A surface Si atom (bonded to 3 Si, and to Sb of the adsorbate; level with the adsorbate-free surface's top heavy atom) beside the adsorbed product of the step Si-H* + Sb(OEt)3 → Si-Sb(OEt)2* + EtOH on hydrogen-passivated Si(100)-2×1 surface with a single H on every dimer atom (at a coverage of 0.85/nm²) was studied in r²SCAN on r²SCAN+rVV10 geometries (remark: the product may have lower forms), where its ground-state Bader charge of Si equals -0.03 e.